Computed values

1. half-Heusler YAuSn(110), thickness t = 7.0 Å: DFT-r2SCAN mean nearest-neighbour (NN) spacing 2.860 Å, height difference between the highest and lowest nuclei in the film 5.138 Å, smallest interatomic separation 2.807 Å
2. Ga₃SeS₂ (space group C2/m, monoclinic): RPBE+D4 theoretical direct band gap 1.381 eV
3. ScAl₃Ga₄O₁₂ (space group R3, rhombohedral): SevenNet-l3i5 (machine-learned potential) mean atomic volume 9.8 Å³ per atom
4. Ge₂N₂O(110) (space group Cmc2₁, orthorhombic), thickness t = 19.7 Å: optB86b-vdW electron affinity 4.50 eV
5. CO2 (space group P3121): DFT-PBEsol theoretical maximum bandgap in the neighbourhood of the Fermi energy 6.142 eV, theoretical energy gap between occupied and unoccupied states 6.142 eV
6. W₂MoS₆, free-standing 2D crystal: DFT-r2SCAN VBM depth below vacuum 5.96 eV
7. wurtzite AlN (space group P63mc), (10-10) surface, 16.2 Å film: DFT-PBEsol electron affinity 2.94 eV [lab value: AlN (wurtzite, P63mc): electron affinity = 1.9 eV (298 K)]
8. SrSnP (space group P4/nmm), (100) surface, 10.8 Å film: DFT-PBEsol work function φ 3.55 eV